At the RPBE ΔSCF on r2SCAN+rVV10 geometries level, a surface Mo atom (bonded to H and 10 Mo; level with the adsorbate-free surface's top heavy atom; one of 2 alike) beside the adsorbed product of the step C5H5* → C5H4* + H* (earlier: Cp is adsorbed alone) on clean (110) surface of molybdenum (coverage 0.89 × 10¹⁴ cm⁻²) (remark: its lab check passed, but had no case like this; the product may have lower forms) shows a core-level Mo 3d5/2 binding energy (from the Fermi level, calibrated to one measured line) of 227.72 eV and a core-level Mo 3d5/2 binding-energy shift (relative to the substrate's own line) of -0.17 eV.